Simulation summary

Q: What does DFT (PBEsol) give for a RuIrCo4(010) slab in No. 38 (7.8 Å thick film)?
A: The work function is 4.6 eV.

Task: estimate the mBEEF result for Co-site Fe in Co2HfSi2 in No. 139 (1/10 substitution).
Answer: density of electronic states g(E) within roughly 0.4 eV on either side of the Fermi level 0.432 states/eV per atom

Q: What does DFT (LDA) give for Zn3Sn2O7 in No. 36?
A: The calculated largest energy gap near the Fermi level is 1.129 eV and the calculated energy separation between the highest filled and lowest empty states is 1.129 eV.

Q: What does r2SCAN+SOC give for B substituting for N (next to 3 Hf and 3 Zr) in Hf3Zr4TiN8 in R-3m (1 in 16) (remark: doubtful: it includes the strain energy of another functional's geometry)?
A: The energy of substitution is 2.4 eV.

Q: What does DFT (r2SCAN) give for Ir substituting for W in BaWO4 in C2/c (1 in 4)?
A: The net spin magnetisation per cell is 1 μ_B and the maximum atom-resolved spin moment is 0.384 μ_B.

Q: What does DFT (PBEsol) give for Au-site Cd in Pd2Au3In3 in No. 157 (1/9 substitution) (remark: doubtful)?
A: The density of electronic states g(E) within roughly 0.4 eV on either side of the Fermi level is 0.258 states/eV per atom.

Q: What does DFT (PBEsol) give for a LiVTiSe4(010) slab in No. 8 (3.5 Å thick film)?
A: The specific surface energy is 0.4 J m-2.

Task: estimate the mBEEF result for Zr-site Ta in Zr2WGe2 in No. 127 (1/12 substitution) (remark: doubtful: it includes the strain energy of another functional's geometry).
Answer: energy of substitution 1.3 eV

Task: estimate the DFT (LDA) result for a neutral Ga vacancy (site 3 of 4) in Ga4Al4P7As in P1 (32-atom cell).
Answer: calculated largest energy gap near the Fermi level 1.102 eV and calculated energy separation between the highest filled and lowest empty states 0.000 eV

Task: estimate the BEEF-vdW result for WNi2 in P6/mmm.
Answer: density of electronic states g(E) within roughly 0.2 eV on either side of the Fermi level 0.825 states/eV per atom, avg. Fermi velocity v_F 4.095 10⁵ m/s, VRH shear modulus G 96.71 GPa, Young's modulus (Voigt–Reuss–Hill average) 256.2 GPa, C11 401.3 GPa and C12 193.1 GPa

Task: estimate the DFT (PBEsol) result for a neutral Pd interstitial in BaPdSbO6 in P312 (27-atom cell).
Answer: density of electronic states g(E) within roughly 0.4 eV on either side of the Fermi level 0.109 states/eV per atom

Task: estimate the r2SCAN+SOC result for a neutral native F interstitial in ZnNbF6 in No. 148 (32-atom host supercell) (remark: doubtful: the average over energy may be far from the value at the Fermi level itself, and can even change the other way).
Answer: density of electronic states g(E) within roughly 0.4 eV on either side of the Fermi level 0.772 states/eV per atom

Q: What does DFT (r2SCAN) give for SrAu8Ag3 in No. 8?
A: The density of electronic states g(E) within roughly 0.4 eV on either side of the Fermi level is 0.233 states/eV per atom.

Task: estimate the hybrid DFT (HSE06) result for a LaPdGaAl(11-20) slab in No. 160 (8.5 Å thick film).
Answer: work function 3.7 eV

Q: What does PET-OMat-S (machine-learned potential) give for a BaAs2Te2Se6(110) slab in No. 2 (13.0 Å thick film)?
A: The specific surface energy is 0.1 J m-2.

Q: What does DFT (r2SCAN) give for Fe-site Cr in Heusler FeCo2Ge in No. 225 (1/8 substitution)?
A: The density of electronic states g(E) within roughly 0.4 eV on either side of the Fermi level is 0.210 states/eV per atom, the spin polarization around the Fermi energy is 64.66 %, the net spin magnetisation per cell is 46 μ_B and the maximum atom-resolved spin moment is 3.111 μ_B.